Simulation summary

| crystal | symmetry | case | theory | result | observed |
|---|---|---|---|---|---|
| Ga2Se3 | I41md | - | r2SCAN+D3(BJ)-ATM | calculated Eg^dir 2.289 eV | Ga2Se3 (α, sphalerite, F-43m): smallest direct gap 2.1 eV |
| alpha-gallium(III) nitride | - | (10-10)-plane biaxial strain: -2% | HSE06 | calculated E_gap 3.3 eV | unstrained GaN (wurtzite, P63mc): band gap 3.4 eV (at Γ) |